When an indium-for-aluminum substitution (InAl) in delafossite silver aluminate (R-3m, No. 166) (1 out of 7) is calculated with r2SCAN (remark: doubtful), the substitution energy E_sub is 4.59 eV. We ran PBE+D3(BJ) on a germanium-for-gallium substitution (GeGa) (site 1 of 2) in ε-gallium telluride (1 out of 16) and found that its substitution energy E_sub is 1.20 eV. We ran LDA on Sb substituting for Si in B20 RhSi (P213) (1 in 16) (remark: doubtful: it includes the strain energy of another functional's geometry) and found that its substitution energy E_sub is 1.99 eV. When an aluminum-for-indium substitution (AlIn) in indium antimonide (P3m1, No. 156) (1 out of 18) is calculated with PBE (remark: doubtful: it includes the strain energy of another functional's geometry), the substitution energy E_sub is -0.06 eV. We ran PET-OMat-S (machine-learned potential) on a palladium-for-copper substitution (PdCu) in Co1 Cu1 Si4 (R-3m, No. 166) (1 out of 4) and found that its substitution energy E_sub is -1.15 eV. We ran LAK on an iridium-for-cobalt substitution (IrCo) (site 1 of 3) in Al6 Co5 Ru1 (P4/mmm, No. 123) (1 out of 10) (remark: doubtful: it includes the strain energy of another functional's geometry) and found that its substitution energy E_sub is -1.47 eV. When a mercury-for-gold substitution (HgAu) in Au1 In1 Sb2 (P3m1, No. 156) (1 out of 9) is calculated with r2SCAN, the substitution energy E_sub is -0.03 eV. When a magnesium-for-cadmium substitution (MgCd) in Cd1 Pb1 Ti2 (Pmmm, No. 47) (1 out of 8) is calculated with r2SCAN (remark: doubtful: it includes the strain energy of another functional's geometry), the substitution energy E_sub is 0.14 eV. When a nickel-for-palladium substitution (NiPd) in cubic Laves phase CaPd2 (1 out of 16) is calculated with PBE, the substitution energy E_sub is 0.69 eV. We ran PBEsol on an indium-for-silicon substitution (InSi) (site 2 of 4) in C2 Ge1 Si2 Sn1 (P3m1, No. 156) (1 out of 12) and found that its substitution energy E_sub is 1.50 eV. We ran PET-OMat-S (machine-learned potential) on a calcium-for-yttrium substitution (CaY) in yttrium niobate (P2/c, No. 13) (1 out of 4) and found that its substitution energy E_sub is 3.64 eV. When a phosphorus-for-selenium substitution (PSe) (next to 2 Mo and 1 W) in Mo1 S3 Se1 W1 (Pm, No. 6) (1 out of 4) is calculated with PET-OMAD-S+D3(BJ) (machine-learned potential), the substitution energy E_sub is 0.92 eV.